compound & space group & case & theory & result \\
\hline
RbNaIn2Te4 & I422 & temperature: 300, doping: 20 & r2SCAN with spin-orbit coupling & conductivity mass with 10²⁰ electrons per cm³ at 300 K 0.38 mₑ; peak power factor with electrons at 300 K for 10 fs 2.2 μW/(cm K²); peak power factor with electrons at 300 K for 10 fs along the best axis 2.5 μW/(cm K²); conductivity mass with 10²⁰ holes per cm³ at 300 K 1.06 mₑ; peak power factor with holes at 300 K for 10 fs 10.3 μW/(cm K²); peak power factor with holes at 300 K for 10 fs along the best axis 11.5 μW/(cm K²) \\
AlCuK2P2 & P42/m & temperature: 300, doping: 20 & DFT-r2SCAN & conductivity mass with 10²⁰ electrons per cm³ at 300 K 0.73 mₑ; complexity factor with 10²⁰ electrons per cm³ at 300 K 2.1; peak power factor with electrons at 300 K for 10 fs along the best axis 13.0 μW/(cm K²); conductivity mass with 10²⁰ holes per cm³ at 300 K 1.17 mₑ; complexity factor with 10²⁰ holes per cm³ at 300 K 2.1; peak power factor with holes at 300 K for 10 fs along the best axis 24.8 μW/(cm K²) \\
Zn4CaSrN4 & P-3m1 & temperature: 300, doping: 20 & DFT-r2SCAN & conductivity mass with 10²⁰ electrons per cm³ at 300 K 0.26 mₑ; complexity factor with 10²⁰ electrons per cm³ at 300 K 0.7; peak power factor with electrons at 300 K for 10 fs along the best axis 1.5 μW/(cm K²); conductivity mass with 10²⁰ holes per cm³ at 300 K 0.88 mₑ; complexity factor with 10²⁰ holes per cm³ at 300 K 2.0; peak power factor with holes at 300 K for 10 fs along the best axis 9.0 μW/(cm K²) \\
Ag4BaTeSe2 & Cmcm & temperature: 300, doping: 20 & r2SCAN with spin-orbit coupling & conductivity mass with 10²⁰ electrons per cm³ at 300 K 0.26 mₑ; peak power factor with electrons at 300 K for 10 fs 1.1 μW/(cm K²); peak power factor with electrons at 300 K for 10 fs along the best axis 1.6 μW/(cm K²); conductivity mass with 10²⁰ holes per cm³ at 300 K 0.45 mₑ; peak power factor with holes at 300 K for 10 fs 3.8 μW/(cm K²); peak power factor with holes at 300 K for 10 fs along the best axis 7.9 μW/(cm K²) \\
CuNaSe & P4/nmm & temperature: 300, doping: 20 & r2SCAN with spin-orbit coupling & conductivity mass with 10²⁰ electrons per cm³ at 300 K 0.24 mₑ; peak power factor with electrons at 300 K for 10 fs 1.3 μW/(cm K²); peak power factor with electrons at 300 K for 10 fs along the best axis 1.4 μW/(cm K²); conductivity mass with 10²⁰ holes per cm³ at 300 K 0.96 mₑ; peak power factor with holes at 300 K for 10 fs 14.9 μW/(cm K²); peak power factor with holes at 300 K for 10 fs along the best axis 22.0 μW/(cm K²) \\
CaLiSb & Pnma & temperature: 300, doping: 20 & DFT-r2SCAN & conductivity mass with 10²⁰ electrons per cm³ at 300 K 0.52 mₑ; complexity factor with 10²⁰ electrons per cm³ at 300 K 4.3; peak power factor with electrons at 300 K for 10 fs along the best axis 19.1 μW/(cm K²); conductivity mass with 10²⁰ holes per cm³ at 300 K 0.40 mₑ; complexity factor with 10²⁰ holes per cm³ at 300 K 1.2; peak power factor with holes at 300 K for 10 fs along the best axis 3.5 μW/(cm K²) \\
BaAg2GeS4 & I-42m & temperature: 300, doping: 20 & DFT-r2SCAN & conductivity mass with 10²⁰ electrons per cm³ at 300 K 0.30 mₑ; complexity factor with 10²⁰ electrons per cm³ at 300 K 0.8; peak power factor with electrons at 300 K for 10 fs along the best axis 2.4 μW/(cm K²); conductivity mass with 10²⁰ holes per cm³ at 300 K 0.62 mₑ; complexity factor with 10²⁰ holes per cm³ at 300 K 0.9; peak power factor with holes at 300 K for 10 fs along the best axis 3.8 μW/(cm K²) \\
SnCs & C2/c & temperature: 300, doping: 20 & DFT-r2SCAN & conductivity mass with 10²⁰ electrons per cm³ at 300 K 0.63 mₑ; complexity factor with 10²⁰ electrons per cm³ at 300 K 3.4; peak power factor with electrons at 300 K for 10 fs along the best axis 13.0 μW/(cm K²); conductivity mass with 10²⁰ holes per cm³ at 300 K 3.02 mₑ; complexity factor with 10²⁰ holes per cm³ at 300 K 0.9; peak power factor with holes at 300 K for 10 fs along the best axis 10.1 μW/(cm K²) \\
SnIrZrLi & F-43m & temperature: 300, doping: 20 & DFT-r2SCAN & conductivity mass with 10²⁰ electrons per cm³ at 300 K 2.33 mₑ; complexity factor with 10²⁰ electrons per cm³ at 300 K 5.2; peak power factor with electrons at 300 K for 10 fs along the best axis 31.5 μW/(cm K²); conductivity mass with 10²⁰ holes per cm³ at 300 K 0.93 mₑ; complexity factor with 10²⁰ holes per cm³ at 300 K 5.2; peak power factor with holes at 300 K for 10 fs along the best axis 28.3 μW/(cm K²) \\